{"compound": "Cs₂SiCl₃I₃", "space_group": "R3m", "method": "PET-OMat-S (machine-learned potential)", "formation energy per atom [eV per atom]": -1.3}